Task: estimate the DFT (HSE06) result for LaMnAsTe in Pmmn, orthorhombic (start: HSE06).
Answer: HSE06 band gap before the G0W0 quasiparticle correction 0.74 eV

Q: What does DFT (HSE06) give for CuZnMnGaO4 in I-4 (start: HSE06)?
A: The HSE06 band gap before the G0W0 quasiparticle correction is 0.60 eV.

Task: estimate the DFT (HSE06) result for MgSn2VO6 in R-3, rhombohedral.
Answer: HSE06 band gap before the G0W0 quasiparticle correction 1.07 eV

Q: What does DFT (HSE06) give for β-Co2As2O7 in C2/m, monoclinic?
A: The HSE06 band gap before the G0W0 quasiparticle correction is 3.82 eV.

Task: estimate the DFT (HSE06) result for Cu2ScO4 in C2/c, monoclinic.
Answer: HSE06 band gap before the G0W0 quasiparticle correction 1.98 eV

Task: estimate the DFT (HSE06) result for FeAl2VO6 in R3, rhombohedral (start: HSE06).
Answer: HSE06 band gap before the G0W0 quasiparticle correction 2.22 eV

Q: What does DFT (HSE06) give for La2CuO4 in Cmce?
A: The HSE06 band gap before the G0W0 quasiparticle correction is 3.33 eV.

Task: estimate the DFT (HSE06) result for VAs2O6 in P-31m, trigonal (start: HSE06).
Answer: HSE06 band gap before the G0W0 quasiparticle correction 2.13 eV

Q: What does DFT (HSE06) give for HgNi3SbO8 in R-3m, rhombohedral (start: HSE06)?
A: The HSE06 band gap before the G0W0 quasiparticle correction is 1.45 eV.

Q: What does DFT (HSE06) give for NiNb2O6 in P4_2/mnm, tetragonal?
A: The HSE06 band gap before the G0W0 quasiparticle correction is 3.56 eV.

Q: What does DFT (HSE06) give for NiTeO3 in R-3, rhombohedral (start: HSE06)?
A: The HSE06 band gap before the G0W0 quasiparticle correction is 3.98 eV.

Task: estimate the DFT (HSE06) result for ZnInMoO4 in Imma, orthorhombic (start: HSE06).
Answer: HSE06 band gap before the G0W0 quasiparticle correction 1.61 eV

Task: estimate the DFT (HSE06) result for Fe3Ta2Mo2O12 in P1 (start: HSE06).
Answer: HSE06 band gap before the G0W0 quasiparticle correction 1.63 eV

Q: What does DFT (HSE06) give for CdNi3XeO8 in R-3m, rhombohedral (start: HSE06)?
A: The HSE06 band gap before the G0W0 quasiparticle correction is 2.27 eV.

Q: What does DFT (HSE06) give for HgNi2O3 in R-3m, rhombohedral (start: HSE06)?
A: The HSE06 band gap before the G0W0 quasiparticle correction is 1.79 eV.

Task: estimate the DFT (HSE06) result for Fe2GaVO6 in R3 (start: HSE06).
Answer: HSE06 band gap before the G0W0 quasiparticle correction 1.92 eV

Q: What does DFT (HSE06) give for K2Fe3O4 in Ibam, orthorhombic (start: HSE06)?
A: The HSE06 band gap before the G0W0 quasiparticle correction is 1.46 eV.

Q: What does DFT (HSE06) give for Ag2MnCO2F6 in C2/m, monoclinic (start: HSE06)?
A: The HSE06 band gap before the G0W0 quasiparticle correction is 3.05 eV.

Task: estimate the DFT (HSE06) result for FeVO3 in R32, rhombohedral (start: HSE06).
Answer: HSE06 band gap before the G0W0 quasiparticle correction 1.33 eV

Task: estimate the DFT (HSE06) result for MgFeVO4 in Imma, orthorhombic (start: HSE06).
Answer: HSE06 band gap before the G0W0 quasiparticle correction 1.31 eV

Task: estimate the DFT (HSE06) result for Fe2ScVO6 in R3 (start: HSE06).
Answer: HSE06 band gap before the G0W0 quasiparticle correction 1.99 eV